Calculated properties

Compound; Space group; Theory; Energy of formation [eV/atom]
OF₂; Pnma, #62; r2SCAN+D3(BJ); -0.01
Zr₃Si₅C₈; P3m1, #156; SevenNet-l3i5 (machine-learned potential); 0.01